Calculated properties

Formula & Case & Method & Remark & Energy relative to the polar Pca21 phase [meV per formula unit] \\
\hline
tetragonal ZrO2:Te (P42/nmc, Te at 12.5% of cations) & zero external stress, random alloy modelled by one Zr28Te4O64 SQS & LDA & the same calculation in r2SCAN+rVV10 missed its lab check & 44.1 \\
Gd/Ta-codoped ZrO2 in the antipolar Pbca phase, 6.25 cation% Gd and 6.25 cation% Ta & zero external stress, random alloy modelled by one Zr28Gd2Ta2O64 SQS & r²SCAN & not checked against measurements & -10.4 \\
Pbca Hf0.5Zr0.5O2 with 3.12% Ge cation-site substitution and 3.12% uncompensated O-site vacancies & zero external stress, random alloy modelled by one Zr16Hf15GeO62 SQS & GGA-PBEsol & not checked against measurements & -3.1 \\
monoclinic (P21/c) Hf0.5Zr0.5O2 where V occupies 12.5% of the cation sites and N occupies 6.25% of the anion sites & zero external stress, random alloy modelled by one Hf14Zr14V4O60N4 SQS & LDA & not checked against measurements & -35.4 \\